Simulation summary

Crystal; Functional; Result
LaSn3(111) [Pm-3m]/KDyS2(0001) [R-3m] junction; r²SCAN+rVV10; "minimum interfacial distance 3.67 Å; interface dipole Δ 1.63 eV"
C(0001) [P63/mmc]/SnO(001) [P4/nmm] junction; r²SCAN+rVV10; "minimum interfacial distance 3.80 Å; interface dipole Δ -0.0423 eV"
Ta(110) [Im-3m]/SrHfO3(001) [Pnma] junction; r²SCAN+rVV10; "minimum interfacial distance 1.95 Å; interface dipole Δ 2.11 eV"
TmTl(100) [Pm-3m]/ZnGa2O4(100) [Fd-3m] junction; r²SCAN+rVV10; "minimum interfacial distance 2.04 Å; interface dipole Δ -1.84 eV"
NbAu2(10-10) [P6/mmm]/PtS(112) [P42/mmc] junction; r²SCAN+rVV10; "minimum interfacial distance 2.42 Å; interface dipole Δ -1.08 eV"
V(100) [Im-3m]/Ba2SnO4(001) [I4/mmm] junction; r²SCAN+rVV10; "minimum interfacial distance 1.99 Å; interface dipole Δ 3.43 eV"
ScSi(010) [Cmcm]/ZnSnAs2(110) [I-42d] junction; r²SCAN+rVV10; "minimum interfacial distance 2.60 Å; interface dipole Δ -1.98 eV"
LaH2(111) [Fm-3m]/Al2O3(100) [C2/m] junction; r²SCAN+rVV10; "minimum interfacial distance 1.73 Å; interface dipole Δ 0.00379 eV"
Sr3Ti2O7(001) [I4/mmm]/Si(100) [Fd-3m] junction; r²SCAN+rVV10; "minimum interfacial distance 1.73 Å; interface dipole Δ -4.05 eV"
AuZn(110) [Pm-3m]/RbHgF3(110) [Pm-3m] junction; r²SCAN+rVV10; "minimum interfacial distance 1.88 Å; interface dipole Δ -0.491 eV"
K(110) [Im-3m]/BaWO4(112) [I41/a] junction; r²SCAN+rVV10; "minimum interfacial distance 2.60 Å; interface dipole Δ 0.00564 eV"
ThTe(110) [Pm-3m]/RbSmO2(10-14) [R-3m] junction; r²SCAN+rVV10; "minimum interfacial distance 2.24 Å; interface dipole Δ 2.49 eV"
Fm-3m Au(111) on Pm-3m LaZn(111); r²SCAN+rVV10; minimum interfacial distance 2.49 Å
Hf3Si2(110) [P4/mbm]/BaZnF4(010) [Cmc21] junction; r²SCAN+rVV10; "minimum interfacial distance 2.05 Å; interface dipole Δ 1.33 eV"
P-6m2 WC(10-10) on P-6m2 WN(10-10); r²SCAN+rVV10; "minimum interfacial distance 2.14 Å; interfacial contact potential 0.428 eV"
NbN(100) [Fm-3m]/Cu3VSe4(110) [P-43m] junction; r²SCAN+rVV10; "minimum interfacial distance 1.92 Å; interface dipole Δ -0.827 eV"
Cmcm YSi(010) on I41/amd CaCrO4(100); r²SCAN+rVV10; "minimum interfacial distance 2.17 Å; interface dipole Δ -2.73 eV"
Fe2B(001) [I4/mcm]/C(100) [Fd-3m] junction; r²SCAN+rVV10; "minimum interfacial distance 1.59 Å; interface dipole Δ 0.205 eV"
SmRh(111) [Pm-3m]/ThSe2(001) [Pnma] junction; r²SCAN+rVV10; "minimum interfacial distance 2.53 Å; interface dipole Δ -0.429 eV"
Cu3Sn(001) [Pmmn]/CuAlSe2(101) [I-42d] junction; r²SCAN+rVV10; "minimum interfacial distance 2.37 Å; interface dipole Δ -0.156 eV"
Co(111) [Fm-3m]/MnTe(10-12) [P63/mmc] junction; r²SCAN+rVV10; "minimum interfacial distance 2.56 Å; interface dipole Δ 1.31 eV"
Pnma NiGe(011) on P-3m1 CaMg2N2(10-11); r²SCAN+rVV10; "minimum interfacial distance 1.97 Å; interface dipole Δ 2.82 eV"
K(111) [Im-3m]/Na3As(0001) [P63/mmc] junction; r²SCAN+rVV10; "minimum interfacial distance 3.46 Å; interface dipole Δ 0.432 eV"
Au(111) [Fm-3m]/IrSb3(110) [Im-3] junction; r²SCAN+rVV10; minimum interfacial distance 2.61 Å
YZn(100) [Pm-3m]/CaGeN2(001) [I-42d] junction; r²SCAN+rVV10; "minimum interfacial distance 2.21 Å; interface dipole Δ 0.581 eV"
MoSe2(0001) [P63/mmc]/GaN(111)A [F-43m] junction; r²SCAN+rVV10; minimum interfacial distance 1.79 Å
C(110) [Fd-3m]/HfO2(110) [Fm-3m] junction; r²SCAN+rVV10; minimum interfacial distance 1.48 Å
P4/mmm MnAl(001) on Fd-3m CoAl2O4(110), fit 2; r²SCAN+rVV10; "minimum interfacial distance 2.04 Å; interface dipole Δ -0.556 eV"
Fe(110) [Im-3m]/Mg2Sn(111) [Fm-3m] junction; r²SCAN+rVV10; "minimum interfacial distance 2.59 Å; interface dipole Δ 1.87 eV"
NiGe(011) [Pnma]/BaMg2Sb2(0001) [P-3m1] junction; r²SCAN+rVV10; "minimum interfacial distance 2.54 Å; interface dipole Δ 1.33 eV"
P63/mmc Ta4AlC3(0001) on P63/mmc WS2(0001), fit 2; r²SCAN+rVV10; "minimum interfacial distance 2.52 Å; interface dipole Δ 0.282 eV"
Nb2Se(100) [C2/m]/LaInO3(001) [Pnma] junction, lattice match 2; r²SCAN+rVV10; "minimum interfacial distance 1.97 Å; interface dipole Δ 0.815 eV"